Computed values

[DFT-LDA] K2Au2ZrTe4 (space group No. 5) (remark: doubtful: it includes the strain energy of another functional's geometry): energy relative to the C222 order with 100% unlike pairs = 109.2 meV/atom
[r2SCAN meta-GGA] Cs2Cu2ZrTe4 (space group No. 1): energy relative to the C222 order with 100% unlike pairs = 107.4 meV/atom
[SCAN+rVV10] Cs2Cu2HfSe4 (space group No. 5) (remark: doubtful: it includes the strain energy of another functional's geometry): energy relative to the C222 order with 100% unlike pairs = 142.2 meV/atom
[LC-ωPBE] Cs2Ag2ZrSe4 (space group C2) (remark: doubtful: it includes the strain energy of another functional's geometry): energy relative to the C222 order with 100% unlike pairs = 138.7 meV/atom
[r2SCAN meta-GGA] Rb2Li2ZrS4 (space group No. 21), C222 ordering, 50% unlike pairs (remark: doubtful: it includes the strain energy of another functional's geometry): energy relative to the C222 order with 100% unlike pairs = -5.626 meV/atom